We ran HSE on tetragonal HgP2 (mercury phosphide) in No. 98 and found that its theoretical bandgap is 0.00 eV.

When cubic NaAgSe (sodium silver selenide) in No. 216 is calculated with B3PW91, the theoretical direct band gap is 1.398 eV.

When cubic Lu3GaC (lutetium gallium carbide) in No. 221 is calculated with GGA-PBEsol, the theoretical bandgap is 0.00 eV.

We ran r²SCAN on orthorhombic W2Ti2CN in No. 44 and found that its density of states within about 0.2 eV of the Fermi energy is 0.609 states/eV per atom, its intraband plasma frequency ωp (isotropic average) is 4.310 eV and its orientationally averaged ρλ figure of merit is 10.55 10⁻¹⁶ Ω m².

When orthorhombic Mg3ZnO4 (magnesium zinc oxide) in No. 44 (at 8 gigapascals) is calculated with rigid-ion Morse (force field), the volume per atom is 10.6 Å^3/atom.

When KAlC2O6 in R-3 is calculated with DD-r²SCANH, the theoretical direct band gap is 9.738 eV.

We ran WC on cubic perovskite NbSrO3 in No. 221 and found that its theoretical bandgap is 0.00 eV.

When tetragonal Cd2OS in No. 122 is calculated with r²SCAN+D3(BJ), the formation energy per atom is -0.99 eV/atom.

We ran GGA-PBEsol on La2Zn2GeIn in Amm2 and found that its volume per atom is 23.5 Å^3/atom.

We ran r²SCAN on rhombohedral Al2InBSb4 in No. 160 and found that its formation energy per atom is 0.06 eV/atom.

When B2 GaCo (+2% biaxial strain parallel to (111)) is calculated with HSE, the theoretical bandgap is 0.00 eV.

We ran GGA-PBEsol on trigonal InVPF6 in No. 143 (remark: without LO-TO splitting) and found that its highest Γ-point phonon frequency is 696 cm⁻¹.